Computed values

compound  system  theory  remark  result
CH₂CHCCH bound to the silicon-terminated (101̄1) face of hexagonal-phase MoSi₂  -  rev-vdW-DF2  this method missed its lab check  ΔE_ads (negative for stable adsorption) -3.57 eV; ΔE_form (ref. CH₄(g) and H₂(g)) 3.33 eV
HfF₄ adsorbed on the hydroxylated monoclinic HfO₂ (1̄11) surface (2.3 terminal OH/nm² and 2.3 bridging OH/nm²)  coverage 0.76 per nm², intact  r2SCAN+rVV10  not checked against measurements  binding energy to the surface (negative if bound) -3.60 eV
H₂ adsorbed on the Ru(0001) surface precovered with 9.8 × 10^14 CO/cm²  1.02 nm² cell  optB88-vdW//rev-vdW-DF2  the same calculation in rev-vdW-DF2 missed its lab check on clean surfaces  ΔE_ads (negative for stable adsorption) -0.32 eV
EtOH adsorbed on α-cristobalite SiO2(101) with 4.9 Si-CH3 per nm²  coverage 0.61 per nm², intact  r2SCAN+rVV10  not checked against measurements  binding energy to the surface (negative if bound) -0.43 eV
atomic Cl adsorbed on Al-terminated θ-CuAl2(001) precovered with 9.6 Cl per nm²  1.46 nm² cell  RPBE//rev-vdW-DF2  the same calculation in rev-vdW-DF2 missed its lab check on clean surfaces; the surface itself rearranges; an adsorbed state may be short-lived; the layer has a lower arrangement that the search missed; may include a further rebuilding of the surface  ΔE_ads (negative for stable adsorption) -2.69 eV; adsorption energy difference from the bare surface (positive if weaker) 0.89 eV
Mo(NMe2)4 adsorbed on diamond(100)-(2×1), with one H on each dimer atom  coverage 0.99 per nm², intact  rev-vdW-DF2//r2SCAN+rVV10  not checked against measurements  binding energy to the surface (negative if bound) -0.53 eV
SiHMe3 adsorbed on bare Ti(0001)  coverage 0.84 per nm², intact  r2SCAN+rVV10  this method missed its lab check; the slab's magnetism is unchecked; the slab's magnetism is probably much exaggerated; at best metastable, as a reacted form is lower in r2SCAN+rVV10  binding energy to the surface (negative if bound) -0.76 eV
CH₄ adsorbed on the Ir (111) facet  -  rev-vdW-DF2  this method missed its lab check  ΔE_ads (negative for stable adsorption) -0.14 eV
MoO₂Cl₂ at the OH-terminated 4H-SiC(0001) surface, one OH per topmost Si  coverage 1.02 per nm², intact  rev-vdW-DF2//r2SCAN+rVV10  not checked against measurements; an idealized termination  binding energy to the surface (negative if bound) -0.34 eV
NO adsorbed on the Mo (110) facet  -  optB88-vdW//rev-vdW-DF2  the same calculation in rev-vdW-DF2 missed its lab check  ΔE_ads (negative for stable adsorption) -3.80 eV; formation energy E_f with respect to gaseous NH₃, H₂O and H₂ 0.30 eV
Cl₂ adsorbed on hydroxylated rutile SnO₂(110), with 4.7 terminal OH and 4.7 bridging OH per nm²  coverage 0.78 per nm², intact  rev-vdW-DF2//r2SCAN+rVV10  not checked against measurements; depends on the slab's thickness  binding energy to the surface (negative if bound) -0.37 eV
SiMe3(OEt) adsorbed on TiN(111), with a full layer of O in the places of the next N  coverage 1.08 per nm², intact  rev-vdW-DF2  not checked against measurements; an idealized termination; a bond of the surface opens  binding energy to the surface (negative if bound) -0.87 eV
HfCp(NMe2)3 adsorbed on hydroxylated wurtzite ZnO(10-10), with 3.0 terminal OH, 3.0 bridging OH and 3.0 H2O per nm²  coverage 0.75 per nm², intact  RPBE-D3//r2SCAN+rVV10  not checked against measurements; at best metastable, as a reacted form is lower in r2SCAN+rVV10  binding energy to the surface (negative if bound) -0.95 eV
BuSH adsorbed on bare NiSi(010), in the setting Pnma, whose b is the shortest axis  coverage 0.89 per nm², intact  rev-vdW-DF2  not checked against measurements; may include a relaxation of the slab itself; the thin slab distorts; the surface is metastable, as it has a lower form; at best metastable, as a reacted form is lower in r2SCAN+rVV10  binding energy to the surface (negative if bound) -1.18 eV
BCl3 adsorbed on Si(111), with one H on each top Si atom  coverage 0.87 per nm², intact  RPA+rSE@PBEsol//r2SCAN+rVV10  not checked against measurements  binding energy to the surface (negative if bound) -0.25 eV
benzene adsorbed on β-Si3N4(0001) with 6.0 NH2 and 6.0 NH per nm²  coverage 0.67 per nm², intact  HSE06-D3//r2SCAN+rVV10  not checked against measurements  binding energy to the surface (negative if bound) -0.42 eV
Ti(OiPr)4 adsorbed on fluorinated β-Ga2O3(010), with 2.9 terminal F and 8.7 bridging F per nm²  coverage 0.49 per nm², intact  r2SCAN+rVV10  not checked against measurements; the surface is metastable, as it has a lower form  binding energy to the surface (negative if bound) -3.48 eV
adsorbed WCl₅ on hydroxylated anatase-TiO₂(001), 4.7 terminal OH/nm²  coverage 0.78 per nm², intact  rev-vdW-DF2//r2SCAN+rVV10  not checked against measurements; the real surface's reconstruction is left out; a bond of the surface opens  binding energy to the surface (negative if bound) -1.67 eV
CF₃CH₂OH adsorbed on the hydroxylated α-Al₂O₃ (0001) surface (15.3 bridging OH nm⁻²)  coverage 0.73 per nm², intact  rev-vdW-DF2//r2SCAN+rVV10  not checked against measurements  binding energy to the surface (negative if bound) -0.82 eV
adsorbed CH₃I on Al/Ni-terminated NiAl(110)  -  rev-vdW-DF2  this method missed its lab check  ΔE_ads (negative for stable adsorption) -0.49 eV; formation energy E_f with respect to gaseous CH₄, HI and H₂ 0.17 eV
Te(iPr)2 adsorbed on bare Cu(111)  coverage 0.67 per nm², intact  vdW-DF2  the same calculation in r2SCAN+rVV10 missed its lab check  binding energy to the surface (negative if bound) -0.92 eV
(2,4-dimethylpentadienyl)(ethylcyclopentadienyl)ruthenium adsorbed on bare Cu2O(111)  coverage 0.81 per nm², intact  RPBE-D3//r2SCAN+rVV10  not checked against measurements; the surface is metastable, as it has a lower form  binding energy to the surface (negative if bound) -2.06 eV
HF adsorbed on Si-terminated Mo5Si3(110)  -  RPBE//rev-vdW-DF2  the same calculation in rev-vdW-DF2 missed its lab check  ΔE_ads (negative for stable adsorption) -0.06 eV
EtSH adsorbed on bare monoclinic ZrO2(-111)  coverage 0.75 per nm², intact  RPA+rSE@PBEsol//r2SCAN+rVV10  not checked against measurements  binding energy to the surface (negative if bound) -1.12 eV